Crystal & Case & Theory & Shortest N-O distance [Å] & Shortest O-H distance [Å] \\
\hline
gaseous HNO3⁺ & doublet, in loosely held pieces, cation of: nitric acid & ωB97X-D3(BJ) & 1.110 & 0.976 \\